According to DD-PBE0 on HSE06 geometries, a Sn<sub>C</sub>-Va<sub>C</sub> pair in C (carbon) (space group Fd-3m, No. 227) (charge +1, spin 1/2, about C2h symmetry, nucleus: C with 4 C at 1.54 to 1.55 Å, 2.41 Å from the atom with the most spin, mean of 2 alike) has a carbon-13 contact hyperfine coupling of 11.8 MHz, an anisotropic ¹³C HFC A<sub>aniso</sub> (A∥ = A<sub>iso</sub> + 2A_aniso) of 2.52 MHz and a net spin within the atom's Voronoi cell of 0.018 electrons.
At the PBEsol on HSE06 geometries level, a C<sub>O</sub>-Si<sub>Hf</sub> pair in HfZrO<sub>4</sub> (HZO) (space group Pc, No. 7) (polar orthorhombic phase, Hf and Zr in alternate (001) planes, charge -1, spin 1/2, on the O site with 2 Hf and 2 Zr at a mean 2.19 Å, about C1 symmetry, nucleus: C with 1 Si at 1.87 Å, 2 Zr at 2.33 to 2.44 Å and 1 Hf at 2.35 Å, part of the defect and with the most spin) (remark: this charge is never the stable one) shows a carbon-13 contact hyperfine coupling of 52.8 MHz, an anisotropic ¹³C HFC A<sub>aniso</sub> (A∥ = A<sub>iso</sub> + 2A_aniso) of 54.5 MHz and a net spin within the atom's Voronoi cell of 0.645 electrons.
According to DD-PBE0 on HSE06 geometries, a C<sub>Si</sub>-Cl<sub>C</sub> pair in 4H-silicon carbide (4H polytype, charge 0, spin 1/2, on the hexagonal site of C and the quasi-cubic site of Si, about Cs symmetry, nucleus: C with 4 Si at 1.88 to 1.89 Å, 4.4 Å from the atom with the most spin) has a carbon-13 contact hyperfine coupling of 25.4 MHz, an anisotropic ¹³C HFC A<sub>aniso</sub> (A∥ = A<sub>iso</sub> + 2A_aniso) of 1.38 MHz and a net spin within the atom's Voronoi cell of 0.016 electrons.